DFT results

Calculations on BaPd<sub>2</sub>S<sub>4</sub> (barium palladium sulfide) [#11] with HSE yield a computed bandgap of 1.9 eV.
Calculations on LiTi<sub>2</sub>O<sub>4</sub> spinel (bands: r2scan, kelvin: 600) with r2SCAN+DMFT on the frontier bands at 600 K, paramagnetic yield a computed electronic gap of the paramagnetic phase from dynamical mean-field theory applied to the frontier bands of 0.0 eV, a m*/m<sub>band</sub> (DMFT on the frontier bands) of 1.5 and a persistent local magnetic moment along one axis in the paramagnetic state (frontier-band DMFT) of 0.2 μB.
With Meep, on r2SCAN+U with the gap of HSE06, we obtain for α-copper(II) orthovanadate an ER of the wire-grid polarizer (WGP) at 193 nm of 32.3 dB and a wire grid polarizer transmission (193 nm) of 28 %.
Calculations on Ta<sub>3</sub>S<sub>2</sub> (tantalum sulfide) [#39] with r²SCAN yield an E<sub>f</sub> of -0.9 eV/atom.
With HSE, we obtain for NbSe<sub>2</sub>I<sub>2</sub> [#12] a computed direct band gap of 1.88 eV.
With GGA-PBEsol, we obtain for the (112) facet of SmCuSb<sub>2</sub> (samarium copper antimonide) [#129] a surface energy per unit area of 0.9 J m-2.
With r2SCAN+rVV10, we obtain for Ge<sub>5</sub>Se<sub>6</sub> [#12] a cell volume per atom of 22 Å^3/atom.
With r2SCAN+rVV10, we obtain for the (103) surface of As2S5 [P21/c] a surface energy per unit area of 0.2 J m-2.
Calculations on Zn5Te4Se [P3m1] with r²SCAN yield an E<sub>f</sub> of -0.6 eV/atom.
With r²SCAN, we obtain for NbCoRu2 [Amm2] an E<sub>f</sub> of -0.1 eV/atom.
With DD-RSH-CAM, we obtain for Ca<sub>2</sub>Ti<sub>3</sub>O<sub>8</sub> (calcium titanium oxide) [#12] a computed bandgap of 5.8 eV.
With r²SCAN, we obtain for Zn<sub>2</sub>InCr<sub>3</sub>S<sub>8</sub> (zinc indium chromium sulfide) [#166] a net magnetic moment μ of 0.0 Bohr magnetons per atom.
Calculations on the (112) facet of AuSn<sub>5</sub>As<sub>4</sub> (gold tin arsenide) [#139] with r²SCAN yield an E<sub>vac</sub> − E<sub>F</sub> of 4.6 eV.
Calculations on Ho<sub>3</sub>SiS<sub>2</sub> [#71] with r²SCAN yield a shear modulus of 61 GPa and an elastic modulus of 149 GPa.
Calculations on the (105) facet of La<sub>5</sub>Bi<sub>4</sub>Se (lanthanum bismuth selenide) [#71] with GGA-PBEsol yield an E<sub>vac</sub> − E<sub>F</sub> of 3.5 eV.
Calculations on the Ca-Ni-Al compound CaNi<sub>2</sub>Al [#194] with r²SCAN yield a phonon-limited resistivity at 300 K along the most conductive direction (r2SCAN, with any spin-orbit correction) of 8.10 uOhm cm.
Calculations on LiLa<sub>2</sub>IrO<sub>6</sub> (lithium lanthanum iridium oxide) [#14] with r²SCAN yield a shear modulus of 51 GPa and an elastic modulus of 133 GPa.
With Boltzmann equation in r2SCAN, we obtain for Ca<sub>2</sub>Ga<sub>2</sub>O<sub>5</sub> (calcium gallium oxide) [#61] a Wigner coherence term as a fraction of the total lattice thermal conductivity at 300 K (r2SCAN, Boltzmann transport) of 30.03 %, a κ<sub>ph</sub> anisotropy (most conductive over least conductive direction) at T = 300 K in r2SCAN of 1.74, a smallest principal value of the lattice thermal conductivity tensor at 300 K calculated with the r²SCAN functional of 1.93 W/(m K), a mean phonon Γ/ω (r2SCAN, 300 K) of 3.1 % and a κ<sub>l</sub>,avg (300 K, phonon BTE, r2SCAN) of 2.71 W/(m K).
Calculations on Li3NbS4 [P-43m] with HSE yield a computed bandgap of 3.8 eV.
Calculations on the Ca-Rh-Ga compound Ca<sub>2</sub>Rh<sub>3</sub>Ga [#166] with r²SCAN yield an energy width of the hyperbolic regime of 0.00 eV, a chroma in the L*a*b* color space of 6, a lightness L* of 83.7, a CIELAB a* of -3, a b* value of 5 and a smallest principal plasma frequency ħω_p of 3.69 eV.
With r2SCAN+rVV10, we obtain for wurtzite indium antimonide [#186] a calculated density of 5.67 g/cm³, an E<sub>compound</sub> − E<sub>competing</sub> phases of 9 meV/atom and an E<sub>coh</sub> of 2.91 eV/atom. Measurements on InSb (F-43m) find a density of 5.77 g/cm³ (300 K) and a cohesive energy of 2.78 eV per atom (enthalpy of atomisation).
With r²SCAN, we obtain for the Th-Co-Ni compound ThCo<sub>2</sub>Ni<sub>3</sub> [#65] an E<sub>f</sub> of -0.2 eV/atom.
Calculations on MgZn<sub>2</sub>S<sub>3</sub> (magnesium zinc sulfide) [#36] with HSE yield a computed bandgap of 3.8 eV.
Calculations on the (116) surface of Sc2InSn3 [I41/amd] with r²SCAN yield an E<sub>vac</sub> − E<sub>F</sub> of 4.0 eV.
With r²SCAN, we obtain for the (100) facet of CaHo<sub>6</sub>Se<sub>8</sub> (calcium holmium selenide) [#225] a surface energy per unit area of 0.6 J m-2.
Calculations on BaBS3 [P1] with r2SCAN+rVV10 yield a Fröhlich α<sub>e</sub> of 3.33, a large-polaron binding energy E<sub>p</sub> (electrons) of 77.2 meV, a large-polaron mass m<sub>pol</sub> (electrons) of 2.522 mₑ, a hole Fröhlich coupling constant α of 4.12, a binding energy of the large hole polaron of 98.91 meV and an average energy of the polar LO modes of 22 meV.
With r²SCAN, we obtain for the Li-Pt-Al compound LiPtAl<sub>2</sub> [#225] an incompressibility of 137 GPa.
With GGA-PBEsol, we obtain for the Ta-W compound Ta<sub>4</sub>W [#87] a shear modulus of 77 GPa and an elastic modulus of 207 GPa. When Ta0.8W0.2 (alloy, Im-3m) is measured, the Young's modulus is 269 GPa (polycrystal, powder metallurgy, read from smoothed curve).
With HSE, we obtain for HgSnS [Pmn21] an E<sub>f</sub> of -0.3 eV/atom.
With r²SCAN, we obtain for zirconium monosulfide (ZrS) [#129] an RMS Fermi velocity v<sub>F</sub>,rms of 6.13 10⁵ m/s.
Calculations on the Li-Y-Pt-Sn compound LiYPtSn [#216] with r2SCAN+rVV10 yield a calculated density of 9.14 g/cm³, an E<sub>compound</sub> − E<sub>competing</sub> phases of -32 meV/atom and an E<sub>coh</sub> of 4.88 eV/atom.
With r²SCAN, we obtain for ScNi5 [P6/mmm] a calculated density of 7.50 g/cm³, an E<sub>compound</sub> − E<sub>competing</sub> phases of 14 meV/atom, an E<sub>coh</sub> of 4.81 eV/atom and a total density of states (TDOS) at E<sub>F</sub> of 0.71 per eV per atom.